DFT results

r²SCAN predicts that orthorhombic YNi<sub>4</sub>Ge (yttrium nickel germanide) [Cmmm] has an incompressibility of 162 GPa. r2SCAN+rVV10 predicts that cubic perovskite potassium metatantalate has an incompressibility of 214 GPa. When it is measured, the bulk modulus is 235 GPa (cubic perovskite, adiabatic). r²SCAN predicts that triclinic Sr<sub>3</sub>Cd<sub>3</sub>Si<sub>4</sub>O<sub>14</sub> [P1] has an incompressibility of 73 GPa. r²SCAN gives rhombohedral MnFe<sub>3</sub>Co<sub>2</sub>Si<sub>2</sub> (manganese iron cobalt silicide) [R3m] an incompressibility of 241 GPa.